Simulation summary

rev-vdW-DF2 predicts that the reaction NiCp(NO)* → Ni(cyclo[CCHCHCHCH])(NO)* + H* on Ni-terminated δ-Ni2Si(100) (axes b < a < c) precovered with 2.9 N(CH3)2 per nm² (in-plane cell area 1.05 nm²) (remark: this method missed its lab check on clean surfaces' barriers; the surface itself rearranges) has an ETS relative to the gas-phase reactant of -1.09 eV and a ΔΔE_TS (covered − clean, each vs. gas phase) of 0.78 eV.

r²SCAN gives a Ti atom (bonded to 3 N at 2.04 to 2.13 Å, 1 O at 2.25 Å and 1 Si at 2.57 Å; bonded to the added Si; in the electrode's outer plane that the polarization points towards) at Si on Zr's site (2.1 Å into the orthorhombic Hf0.5Zr0.5O2 from the electrode's outer plane that the polarization points towards) in a stack of TiN(111)/Hf0.5Zr0.5O2/TiN(111) heterostructure with an orthorhombic Hf0.5Zr0.5O2 layer (remark: one small model of the interface; includes a wider rearrangement of the stack; atoms move off their sites; the stack's own moments are left out) a titanium net charge from Bader partitioning of the ground-state density of 1.37 e.